1. Si [Fd-3m], recoiling Si atom, bonded to 4 Si, 144-atom cell at 0 K, kicked along [-0.46 -1 -0.53], 60° from pointing at a bonded neighbour, on a line that passes 0.8 Å from the Si atom 4.4 Å ahead, one trajectory after a recoil of 13.1 eV: r2SCAN molecular dynamics instantaneous KE of the primary recoil (t = 3.57 fs) 12.48 eV, instantaneous KE of the primary recoil (t = 4.79 fs) 12.08 eV, instantaneous KE of the primary recoil (t = 7.28 fs) 11.15 eV, instantaneous KE of the primary recoil (t = 11.22 fs) 9.82 eV, instantaneous KE of the primary recoil (t = 16.85 fs) 8.57 eV, instantaneous KE of the primary recoil (t = 24.45 fs) 6.93 eV